Crystal & Space group & System & Functional & Remark & ω_max(Γ) [cm^-1] \\
\hline
ordered Rb2S0.5Se0.5 & P4/mmm & under biaxial strain of +1% in the (001) plane & PBEsol & without LO-TO splitting & 153 \\